BiMgVO5 (P21/c): calculated and measured properties

Density. Calculations give 5.447 g/cm³ with DFT-PBEsol, 5.44 g/cm³ with DFT-r2SCAN, 5.41 g/cm³ with DFT-HSE06, 5.43 g/cm³ with r2SCAN+U and 5.52 g/cm³ with r2SCAN+rVV10. Measurements give 5.455 g/cm³ (powder, calculated from X-ray cell, X-ray diffraction).